Calculated properties

r2SCAN gives La2H4Po (R-3m) a La–H nearest-neighbor distance of 2.40 Å and a H–Po nearest-neighbor distance of 3.33 Å.

r2SCAN gives La2NiAu (Pmc2_1) a mean Bader charge on lanthanum atoms of 1.30 e, a mean Bader charge on nickel atoms of -1.09 e and a mean Bader charge on gold atoms of -1.50 e.

r2SCAN predicts that Zr6ZnBi (Pm-3) has a Zr 4d orbital occupancy per atom of 3.2, a zirconium 4d band centre (filled states only, Fermi level at zero) of -1.42 eV, a Zn 3d orbital occupancy per atom of 9.9, a zinc 3d band centre (filled states only, Fermi level at zero) of -6.86 eV, a Bi 6s orbital occupancy per atom of 1.6 and a bismuth 6s band centre (filled states only, Fermi level at zero) of -11.98 eV.

r2SCAN predicts that Fe5Ni2Ir (I4/mmm) has a CIELAB lightness L* of 79, a CIELAB red-green coordinate a* of 0.00, a b* coordinate in CIELAB colour space of 4 and a metric chroma C*_ab of 4.

r2SCAN gives Tm2Ni12P7 (P-6) a mean Bader charge on thulium atoms of 1.67 e, a mean Bader charge on nickel atoms of 0.10 e and a mean Bader charge on phosphorus atoms of -0.65 e.

r2SCAN predicts that Ga5As2PS3 (Pmm2) has an electron effective mass along a of 0.16 m0, a conduction-band effective mass along c of 0.22 m0 and an electron effective mass along b of 0.26 m0.

r²SCAN shifted to the HSE06 gap predicts that copper indium sulfide (Pna2_1) has a refractive index along the a axis at 589 nm of 2.76, a real part of the refractive index for E ∥ b at 589 nm of 2.79 and a c-axis refractive index at 589 nm of 2.86. In experiments on CuInS2 (I-42d), the refractive index is 2.6267 (at 1500 nm, in the basal plane, 298 K) and the refractive index is 2.5225 (at 10000 nm, along c).

r2SCAN predicts that MnCu4Au (Cmmm) has a mean Bader charge on manganese atoms of 0.87 e, a mean Bader charge on copper atoms of 0.00 e and a mean Bader charge on gold atoms of -0.88 e.

r2SCAN gives Hf2RhIrGe2 (Pmc21) a DOS at the Fermi level (SOC included) of 0.62 per eV per atom.

r2SCAN predicts that WPd12In3 (P4/mmm) has an average interband ε₂ between 800 and 2500 nm of 50.

r2SCAN predicts that Ir2ZnIn (P4/mmm) has an absorption cross section per unit volume of a small sphere in water from 400 to 700 nm of 17 μm²/μm³ and an absorption cross section per unit volume of a small sphere in water from 700 to 1350 nm of 7.6 μm²/μm³.

r2SCAN gives La5Pt2Sn (I4/mcm) a K_0 of 54 GPa.

r2SCAN gives Sr2ScRhO5 (Cmc2_1) an elastic shear modulus of 42.8 GPa, a modulus of elasticity in tension of 112 GPa, a Poisson's coefficient ν of 0.31, a ρ_calc of 5.55 g/cm3, a modulus of hydrostatic compression of 85.0 GPa and a universal anisotropy index A^U of 2.1.

r²SCAN+U predicts that Mg30CoAlO32 (P4/mmm) has a size of the Al NMR quadrupolar coupling C_Q of 1.95 MHz and an Al NQR frequency ν_NQR (highest line) of 0.586 MHz.

r2SCAN gives YPd14In (P4/mmm) a mean Bader charge on yttrium atoms of 1.72 e, a mean Bader charge on palladium atoms of -0.18 e and a mean Bader charge on indium atoms of 0.86 e.

r2SCAN gives CrMn2As4 (C2/m) an average Bader volume per Cr atom of 10.8 Å³, an average Bader volume per Mn atom of 11.3 Å³ and an average Bader volume per As atom of 23.3 Å³.